DFT results

- a free-standing (-111) film of 6 cation layers cut from monoclinic (P21/c) HfO2, bare, doped with 1 Ca for Hf and 1 O vacancy per 44 Å² cell, dopants in the second cation layer: one-shot HSE06 on r2SCAN+rVV10 orbitals and geometries (remark: the same calculation in r2SCAN+rVV10 missed its lab check) segregation energy from the film's middle (negative if favorable) -0.311 eV per Ca